DFT results

Within DFT-r2SCAN, Ba₂B₆O₉(OH)₄ (space group No. 4) is found to have a barium 5p occupation number per atom of 5.9, a centroid of the occupied Ba 5p PDOS (E_VBM = 0) of -10.35 eV, a hydrogen 1s occupation number per atom of 0.4, a centroid of the occupied H 1s PDOS (E_VBM = 0) of -6.19 eV, a boron 2p occupation number per atom of 1.1 and a centroid of the occupied B 2p PDOS (E_VBM = 0) of -5.38 eV.
SrMg₂N₂ (space group No. 164) was studied in r²SCAN shifted to the HSE06 gap, where its long-wavelength limit of the optical refractive index n∞ equals 2.24, its ε∞ equals 5.02, its 589 nm refractive index equals 2.37, its optical birefringence (λ → ∞) equals 0.075, its birefringence value (Δn) at λ = 589 nm equals 0.089 and its νd equals 11.
The 119Sn Mössbauer spectrum of Ti3Fe2Sn3 (space group P-62m) was studied in DFT-r2SCAN, where its δ(Sn) relative to CaSnO₃ or SnO₂ equals 1.72 mm/s, its Mössbauer quadrupole splitting of tin equals 1.05 mm/s, its principal EFG component Vzz at the Sn site equals -11.8 ×10²¹ V/m² and its EFG asymmetry parameter η at the Sn site equals 0.65.
Li₃Y₃MnS₈ (space group No. 166) was studied in DFT-r2SCAN, where its E_hull equals 48 meV/atom, its E_coh equals 4.74 eV atom⁻¹ and its theoretical density equals 3.21 g/cc.
KHg₂SnBr₈ (space group No. 2) was studied in r²SCAN+rVV10, where its magnitude of ms(Sn) with SOC equals 0.21 μ_B.
Within DFT-r2SCAN, CaMg₂MnH₈ (space group No. 164) is found to have a m*_DOS (electrons) of 3.2 m0, an effective density of states for electrons at T = 300 K of 1.4e+20 cm^-3, an energy difference from the first conduction band to the next with the same spin of 2.43 eV, a hole eff. mass of 4.1 m0, a hole DOS mass mdh of 9.5 m0 and a Nv at 300 K of 7.4e+20 cm^-3.
Within DFT-HSE06, K₄Nb₂OS₁₀ (space group No. 29) is found to have a calculated min. direct gap of 2.47 eV and a calculated Eg (with SOC) of 2.47 eV.
Within DFT-r2SCAN, LaAuAl (space group No. 44) is found to have a Fermi-level DOS projected onto La 5d orbitals (per eV per La atom) of 0.85, a Fermi-level DOS projected onto La 4f orbitals (per eV per La atom) of 0.081, a Fermi-level DOS projected onto Au 5d orbitals (per eV per Au atom) of 0.052 and a Fermi-level DOS projected onto Al 3p orbitals (per eV per Al atom) of 0.31.